{"compound": "ordered Sn0.3Ge0.7", "space_group": "#8", "system": "neutral Ge_Sn defect (site 1 of 3), 30-atom cell", "method": "DFT-PBEsol", "mean outward shift of the defect site's first shell of neighbours [Å]": -0.139, "largest shift of a host atom [Å]": 0.182}
{"compound": "tantalum digermanide", "space_group": "#153", "system": "neutral Ta_Ge defect, 27-atom cell", "method": "DFT-PBEsol", "mean outward shift of the defect site's first shell of neighbours [Å]": 0.008, "largest shift of a host atom [Å]": 0.110}
{"compound": "beta-H2NiO2", "system": "2D sheet, 2 layers", "method": "LDA+U", "ionization energy [eV]": 3.40}
{"compound": "phosphorus", "system": "As_P defect in a sheet, under +0.8% of biaxial strain in its plane, 1 in 32", "method": "vdW-DF-C09", "calculated widest gap near the Fermi level [eV]": 0.973, "calculated gap between filled and empty levels [eV]": 0.973}
{"compound": "Mg2SnSiN4", "space_group": "I-4", "system": "Sb substituting for Sn, 1 in 4", "method": "DFT-PBE", "lattice constant a [Å]": 4.749, "lattice constant c [Å]": 8.934, "mean distance from the doped site to its 4 nearest neighbours [Å]": 2.116, "change in volume per atom [%]": 0.964}
{"compound": "ZrC", "space_group": "P63mc", "system": "Sn substituting for Zr (site 1 of 3), 1 in 18", "method": "DFT (r2SCAN)", "lattice constant a [Å]": 3.630, "lattice constant c [Å]": 17.25, "mean distance from the doped site to its 4 nearest neighbours [Å]": 2.219, "change in volume per atom [%]": 0.067}
{"compound": "(110) L10 IrV surface", "system": "7.7 Å film", "method": "DFT (r2SCAN)", "density of states within about 0.2 eV of the Fermi level [states/eV per atom]": 1.263}
{"compound": "B2 NiAl", "space_group": "Pm-3m", "system": "(110) surface, 4.0 Å film", "method": "WC", "density of states within about 0.2 eV of the Fermi level [states/eV per atom]": 0.713}
{"compound": "(010) ordered Ge0.5Si0.5O2 surface", "space_group": "#65", "system": "9.2 Å film", "method": "DFT-PBEsol", "ionization energy [eV]": 7.56}
{"compound": "Ti3Mo3Co7", "space_group": "R3m", "method": "EAM (force field)", "bulk modulus [GPa]": 160}
{"compound": "(10-10) MnCoS2 surface", "space_group": "#164", "system": "8.5 Å film", "method": "DFT-PBEsol", "work function [eV]": 5.12}
{"compound": "ordered Na0.75Li0.25Ge2N3", "space_group": "#8", "method": "DFT-PBEsol", "volume [Å³/atom]": 12.0}
{"compound": "(110) TiRhCoAl surface", "space_group": "#99", "system": "8.5 Å film", "method": "RPBE", "remark": "doubtful: it includes the strain energy of another functional's geometry", "surface energy [J/m2]": 1.41}
{"compound": "copper chromium disulfide", "space_group": "#160", "method": "DFT (r2SCAN)", "formation energy [eV/atom]": -0.77}
{"compound": "TiMo2", "space_group": "Fmmm", "method": "DFT-PBEsol", "remark": "doubtful: it includes the strain energy of another functional's geometry", "formation energy [eV/atom]": -0.07}
{"compound": "zinc silicon nitride", "space_group": "#166", "method": "DFT (LDA)", "calculated widest gap near the Fermi level [eV]": 2.163, "calculated gap between filled and empty levels [eV]": 2.163}